First-principles data

compound  space group  system  functional  remark  result
interstitial hydrogen close to the interface between SiO2 and GaN(1-100)  -  distance to interface 1 = 3.3 Å, in a-SiO2, CN(O) = 1 at q = +1, CN(Si) = 1 at q = -1  HISS  one site in one model; shallow levels aren't counted; its depth differs with its charge  stable charge with the Fermi level at the VBM of GaN 1 e; stable charge with the Fermi level at the CBM of GaN -1 e
hydroxylated bixbyite In2O3(111) surface with a bridging OH density of 3.4 nm⁻²  -  reaction OH* + H2S → SH* + H2O (surface group's replacement), 1.78 nm² slab cell  ωB97M-V//r²SCAN+rVV10  not checked against measurements; a barrierless path may exist; the product isn't quite the equation's; the saddle may be that of another motion  activation barrier (from an intermediate) 0.15 eV; transition-state energy (relative to the separated reactants) -0.52 eV; reverse barrier (from an intermediate) 0.55 eV; overall barrier (largest rise from any state to a later one, desorption included) 0.49 eV
4H-SiC  #186  As replacing Si next to P replacing C, hk configuration, C(h) and Si(k) sites, total magnetic moment 1 μ_B for q = +1 and 0 μ_B for q = 0  HSE06 hybrid DFT  one charge is never the lowest (negative U); the same atoms are lower as another defect; such barriers missed their lab check, and real ones can be far lower  Marcus capture barrier (electron capture at charge +1) 0.00 eV; classical capture barrier from the configuration-coordinate curves (hole capture at charge 0) 2.03 eV; Marcus capture barrier (hole capture at charge 0) 1.34 eV
reaction TiI4* + Si* → TiI3* + SiI* on Si/Ti-terminated C54-TiSi2(131) (axes a < b < c)  -  -  RPBE//rev-vdW-DF2  a lower path, on which other bonds change too, may exist  activation barrier from the separately adsorbed reactants 1.34 eV
aqueous cleavage of the Si-O bond of Si(OH)2-O in the ring Si(OH)2O(SiH2O) (a cluster model of strained SiO2) by two HF  -  3 extra explicit H2O, [preassociated etchant] = 1 M, associative mechanism  r²SCAN-D4/SMD//B3LYP-D4  this method missed its lab check  Gibbs energy of the reactant complex relative to the separated reactants (25 °C) 11.8 kJ/mol; Gibbs energy of the first transition state relative to the separated reactants (Si-F forms and 4 H transfers, 25 °C) 25.5 kJ/mol; Gibbs energy of the intermediate relative to the separated reactants (adduct, 25 °C) -16.7 kJ/mol; Gibbs energy of the product complex relative to the separated reactants (25 °C) -103.7 kJ/mol
Ge(001)-(2×1):H surface, apart from the reacting sites  -  reaction GeH3SiH3(g) → GeH2SiH3* + H* (dissociative adsorption) at the two atoms of one dimer (bare Ge and bare Ge), 2.56 nm² slab cell  r²SCAN+rVV10  -  zero-point correction to the activation barrier (from the adsorbed state) -0.04 eV; zero-point correction to the transition-state energy (relative to the separated reactants) -0.02 eV; zero-point correction to the adsorption energy before reaction 0.02 eV; zero-point correction to the reaction energy (from the separated reactants to the product) 0.03 eV
reaction Rh(cyclo[CH2CHCHCHCHCH])(MeCp)* → Rh(MeCp)* + cyclo[CH2CHCHCHCHCH]* on Rh(100)  -  -  harmonic transition-state theory on rev-vdW-DF2  this method missed its lab check on barriers; a bond is so stretched that an adsorbate may be little more than its pieces; the barrier may be too low, as DFT didn't follow the whole path  log10 of the forward rate constant in s⁻¹ (200 °C) 8.8; log10 of the forward rate constant in s⁻¹ (300 °C) 9.5; log10 of the forward rate constant in s⁻¹ (400 °C) 9.9
α-quartz SiO2(0001) with 9.7 geminal silanols per nm²  -  etch step (*O)2SiF(OH) + HF(g) + NH3(g) → (*O)2SiF2 + H2O(g) + NH3(g) (HF replacing OH, with NH3 as the proton's relay), 1.44 nm² cell  transition-state theory on r²SCAN+rVV10  this method missed its lab check on barriers; a higher saddle may lie on the way; a proton is already shared or passed in the adsorbed state; the products lie above the transition state; the saddle covers only a later part of the step; the saddle may be that of another motion  log10 of the rate constant of crossing the barrier in s⁻¹ (from the adsorbed state, 25 °C) 1.3; log10 of the rate constant of crossing the barrier in s⁻¹ (from the adsorbed state, 250 °C) 6.9; log10 of the rate constant of crossing the barrier in s⁻¹ (from the adsorbed state, 600 °C) 10.0
clean (111) surface of iridium  -  surface Ir atom (bonded to 9 Ir, and to Cl of the adsorbate; level with the adsorbate-free surface's top heavy atom; one of 6 alike) beside the adsorbed product of the step MoCl4* → MoCl3* + Cl* (earlier: MoCl5 dissociates at its bond to Cl), surface concentration Γ = 0.98 nm⁻²  RPBE ΔSCF on r²SCAN+rVV10 geometries  its lab check passed, but had no case like this; the product may have lower forms  core-level Ir 4f7/2 binding energy (from the Fermi level, calibrated to one measured line) 60.50 eV; core-level Ir 4f7/2 binding-energy shift (relative to the substrate's own line) -0.31 eV
amorphous indium zinc oxide with an atomic In:Zn ratio of 1:2  -  In atom (bonded to 5 O and 1 H; to 5 O without the defect; 1.94 Å from the defect) at an O vacancy holding one H (charge +1; as H on metal; the missing O was bonded to 2 In and 2 Zn; nearest metals Zn at 1.9 Å, In at 2.0 Å, Zn at 2.3 Å, In at 2.4 Å and Zn at 3.3 Å)  HSE06 on r²SCAN geometries  such values missed their lab check, which had only other elements; a learned potential made the glass  quadrupole coupling C_Q of ¹¹⁵In 249 MHz
isolated Pt adatom on a 1T-PtSe2 monolayer  -  -  transition-state theory on rev-vdW-DF2 with r²SCAN+rVV10's prefactor  the same calculation in r2SCAN+rVV10 missed its lab check on barriers  rate per path of hopping in the easiest direction (25 °C) 4.6e+10 s⁻¹
Al(N(CH3)2)2(C5H5)* → Al(N(CH3)2)(C5H5)* + N(CH3)2* on RuAl(110) (Al/Ru termination)  -  -  r²SCAN+rVV10//rev-vdW-DF2  this method puts whole depositions too far uphill; an adsorbate's ring lies on the surface, and has nearly left its metal; the slab's lower magnetic state isn't used  reaction energy (each species adsorbed separately) 0.62 eV